Simulation summary

LDA+SOC gives Sc2YAlN4 [P3m1] a directionally averaged hole effective mass (harmonic mean) of 0.537 m0, a Hill-averaged shear modulus G_H of 55.27 GPa, a VRH Young's modulus of 148.0 GPa, a C11 of 225.7 GPa and a C12 of 159.3 GPa.

MACE-MPA-0 (machine-learned potential) predicts that Sc2CO [#166] (remark: without LO-TO splitting) has a maximum zone-center phonon frequency (no LO-TO splitting) of 560 cm-1.

PBEsol gives Cu2TiSb [#123] a lowest optical-branch frequency at the BZ center (negative for an imaginary mode) of 98.76 cm-1, a ρ_ab (phonon-limited, 300 K) of 14.52 uOhm cm, a phonon contribution to the c-axis resistivity at 300 K of 24.25 uOhm cm, an electron-phonon coupling strength λ of 0.234 and an electronic MFP λ_e (T = 300 K) of 8.611 nm.

DD-r2SCANH predicts that MgCaRb2As2 [#115] (keeping the Rb2CaMgSb2 lattice) has a theoretical band gap of 1.68 eV.